pristine (110) surface of rutile TiO$_{2}$, ordered monolayer of the carboxylic acid C5H10O2 (R-COOH → RCOO* + H*, R = butyl, H* on a surface anion), surface density 2.61 molecules per nm², 1 in each cell | r2SCAN+rVV10 on rev-vdW-DF2 geometries (remark: not checked against measurements; sensitive to the slab's thickness) | reaction energy per molecule (from the uncoated surface and the gas, negative if favourable) -2.32 eV
bare Pt(111) substrate, ordered monolayer of the carboxylic acid C7H6O2 (R-COOH → RCOO* + ½ H2, R = phenyl), surface density 3.75 molecules per nm², 1 in each cell | r2SCAN+rVV10 on rev-vdW-DF2 geometries (remark: not checked against measurements) | reaction energy per molecule (from the uncoated surface and the gas, negative if favourable) -0.68 eV | work function of the uncoated surface 5.85 eV
bare Ir(111), ordered monolayer of the sulfonic acid C12H26O3S (R-SO3H → RSO3* + ½ H2, R = dodecyl), 4.49 molecules per nm², 2 per cell | r2SCAN+rVV10 on rev-vdW-DF2 geometries (remark: not checked against measurements; a thicker slab probably binds a little more strongly) | reaction energy per molecule (from the uncoated surface and the gas, negative if favourable) -2.14 eV
bare TiN(100), ordered monolayer of the amine C4H11N (R-NH2 → RNH2*, R = butyl), 3.2 molecules per nm², 2 per cell | r2SCAN+rVV10 on rev-vdW-DF2 geometries (remark: not checked against measurements) | reaction energy per molecule (from the uncoated surface and the gas, negative if favourable) -1.31 eV | work function of the uncoated surface 2.79 eV
4H-SiC(0001), with one OH on each top Si atom, ordered monolayer of the aminosilane C10H17NSi (O-H* + R-SiMe2(NMe2) → O-SiMe2R* + HNMe2, R = phenyl), 3.05 molecules per nm², 2 per cell | BEEF-vdW on rev-vdW-DF2 geometries (remark: not checked against measurements; on the hexagonally stacked one of this polytype's two terraces) | reaction energy per molecule (from the uncoated surface and the gas, negative if favourable) 0.45 eV
bare Ni(111) substrate, ordered monolayer of the amine C6H7N (R-NH2 → RNH2*, R = phenyl), surface density 3.85 molecules per nm², 2 in each cell | BEEF-vdW on rev-vdW-DF2 geometries (remark: not checked against measurements) | reaction energy per molecule (from the uncoated surface and the gas, negative if favourable) -0.63 eV | work function of the uncoated surface 5.28 eV